First-principles data

interstitial H in amorphous In-Ga-Sn-Zn oxide (In:Ga:Sn:Zn = 2:1:1:2), 145-atom sample no. 1
functional: DFT-r2SCAN
remark: a learned potential made the glass; not checked against measurements
arithmetic mean of the energies at all O sites, relative to the lowest-energy form found, at charge +1: 0.78 eV
σ(E) across all O sites at charge +1: 0.36 eV